{"formula": "NH₂ on Cl/Rh(211) at an Cl precoverage of 5.6 atoms/nm²", "case": "supercell area of 1.07 nm²", "xc": "rev-vdW-DF2", "q_Bader(ads) [e]": -0.15, "adsorption-induced work function change [eV]": -0.16, "wavenumber of the stiffest harmonic adsorbate mode [cm^-1]": 3396}
{"formula": "Si2H6 adsorbed on Mo(110) precovered with 2.3 (Cp) per nm²", "case": "1.75 nm² cell", "xc": "rev-vdW-DF2", "remark": "an adsorbed state may be short-lived; it may split as it lands", "q_Bader(ads) [e]": -0.03, "adsorption-induced work function change [eV]": -0.02, "wavenumber of the stiffest harmonic adsorbate mode [cm^-1]": 2164}
{"formula": "C₂H₅ adsorbed on Ru(0001) precovered with 1.9 chd per nm²", "case": "1.59 nm² cell, chd: 1,3-cyclohexadiene", "xc": "rev-vdW-DF2", "q_Bader(ads) [e]": -0.30, "adsorption-induced work function change [eV]": -0.04, "wavenumber of the stiffest harmonic adsorbate mode [cm^-1]": 2988}